Simulation summary

Crystal  Case  Method  Remark  Energy required to fully detach neutral Hf(OH) without re-optimisation of either fragment [eV]
amorphous HfO₂ with 6.7 OH per nm²  recoil ejection of Hf(OH) from the surface, entire Hf(OH) fragment knocked perpendicularly away from the surface, initially held by 6 Hf–O bonds with its Hf atom 2.22 Å lower than the highest atom, lateral cell area 1.19 nm², 0 K  PBEsol on r2SCAN geometries  not checked against measurements; a learned potential made the glass  19.87